In3Ga2As2Sb3(100) surface [I-4m2, tetragonal], 8.7 Å thick film by HSE06 (remark: doubtful: it includes the strain energy of another functional's geometry) => surface energy 0.45 J/m²